With r²SCAN molecular dynamics, we obtain for the recoil ejection of Mo from the surface of monolayer of MoS2, then modified (S replaced by O: 2.9 per nm²) (kick along the outward normal to the Mo atom, which has 4 Mo-S and 2 Mo-O bonds to the surface and lies 1.66 Å below the highest atom, 1.40 nm² cell at 0 K, one trajectory after a recoil of 19.8 eV) a rise of the Mo (at 81.66 fs) of 3.52 Å, a rise of the Mo (at 105.66 fs) of 4.05 Å, a rise of the Mo (at 133.37 fs) of 4.54 Å, a rise of the Mo (at 165.19 fs) of 5.01 Å and a rise of the Mo (at 204.19 fs) of 5.51 Å.